## low-density amorphous InGaZnO₄ (5.53 g/cm³), H atom (neighbours Zn at 1.66 Å (which has 3 O), Zn at 1.68 Å (3 O); nearest O at 2.67 and 2.83 Å) at an O vacancy holding one H (charge +1; as H on metal; the missing O was bonded to 1 In and 2 Zn; nearest metals Zn at 1.5 Å, Zn at 1.6 Å, In at 2.5 Å, Ga at 2.9 Å and Zn at 3.4 Å)
r²SCAN results
remark: such values missed their lab check, which had only other elements; a learned potential made the glass
²H NMR quadrupolar coupling parameter C_Q: 0.058 MHz
quadrupole asymmetry parameter η: 0.58